LaRh2Ge2 in No. 139, geometry optimized at the r²SCAN level by r²SCAN => G/A (ballistic) across (001) 0.574 ×10¹⁵ S/m², G/A (ballistic) across (100) 0.360 ×10¹⁵ S/m², G/A (ballistic) across (110) 0.355 ×10¹⁵ S/m², G/A (ballistic) across (101) 0.413 ×10¹⁵ S/m², G/A (ballistic) across (111) 0.389 ×10¹⁵ S/m²
low-density a-InGaZnO4 model with ρ = 4.75 g·cm⁻³, O atom (bonded to 2 In and 1 Ga at 1.90 to 2.14 Å), sample 5, generated by quenching, no defect introduced by r²SCAN (remark: such values missed their lab check; a learned potential made the glass) => C_Q(¹⁷O) 3.16 MHz, electric field gradient asymmetry parameter 0.35
reaction W((CH3)3CN)* → W(CH3C(CH2)(CH3)N)* + H* on W(110) by optB88-vdW//rev-vdW-DF2 (remark: the same calculation in rev-vdW-DF2 missed its lab check; a bond is so stretched that an adsorbate may be little more than its pieces; a ligand is bound by another atom than usual; the barrier may be far too high, as the path may not begin at the reactant's lowest pose) => E_TS − E_IS, with the adsorbed reactant as initial state 1.35 eV
missing O atom near the interface of amorphous Al2O3 with amorphous InGaZn4O7, 6.4 Å into the amorphous InGaZn4O7 from interface 1, total charge +2, reaction: H in the O vacancy + H on a nearby anion → the vacancy + H2 by r²SCAN (remark: one path at one site in one model; a doubtful saddle; no saddle lies above both ends; the products have a lower arrangement; only H's modes are counted; not checked against measurements) => ΔE_ZPE‡ (forward, H) -0.095 eV, change in forward barrier height due to zero-point energy, deuterated -0.067 eV, ZPE(transition state) − ZPE(final state) for hydrogen 0.000 eV, change in reverse barrier height due to zero-point energy, D case 0.000 eV, reaction-energy shift from zero-point motion for ¹H -0.095 eV, ZPE correction to the reaction energy (D) -0.067 eV
two-atom system of uncharged B and Ga in free space, lowest-energy state found, with respect to the isolated atoms by scalar-relativistic LDA (remark: not checked against measurements) => interaction energy at a separation of 0.1 Å 10842.9 eV, interaction energy at a separation of 0.125 Å 7522.8 eV, interaction energy at a separation of 0.15 Å 5444.0 eV, interaction energy at a separation of 0.2 Å 3087.2 eV, interaction energy at a separation of 0.25 Å 1903.4 eV, interaction energy at a separation of 0.3 Å 1259.8 eV
antipolar orthorhombic (Pbca) ZrO2 with uncompensated vacancies on 6.25% of the O sites, stress-free, Zr32O60 cell by LDA (remark: not checked against measurements) => relative energy with respect to the ferroelectric Pca2_1 phase -18.7 meV per formula unit
adsorbed copper cluster of 2 atoms on single-layer WS2, lowest-energy structure found, unreacted with the surface by r2SCAN+rVV10 (remark: this method missed its lab check) => cluster binding energy per atom vs. separated adatoms on the surface (positive = bound) 0.45 eV, ΔE for detaching one adatom to infinite separation on the surface 0.89 eV, ΔE per atom relative to bulk metal 2.24 eV, E_b/n relative to isolated gas-phase atoms (positive = bound) 1.89 eV
bare (100) face of TiN, reaction Mo(NtBu)2(NMe2)2 → Mo(NtBu)2(NMe2)* + NMe2* (Mo(NtBu)2(NMe2)2 = bis(tert-butylimido)bis(dimethylamido)molybdenum) at a full inhibitor layer of trimethoxy(propyl)silane (bound by Si(nPr)(OMe)3 → SiC5H13O2* + CH3O*; 1.7 per nm²), 1.78 nm² surface unit cell, gas-phase pressure of 10 Pa by transition-state theory on r2SCAN+rVV10 (remark: not checked against measurements; a product has no bond to the surface, and might desorb; its electronic state is in doubt; the product can fall back, so it assumes a further step that takes 1 s; with estimated vibrations) => log10 of the net rate per site in s⁻¹ at 150 °C, ignoring competing reactions -23.6, log10 of the net rate per site in s⁻¹ at 250 °C, ignoring competing reactions -21.1, log10 of the net rate per site in s⁻¹ at 350 °C, ignoring competing reactions -20.6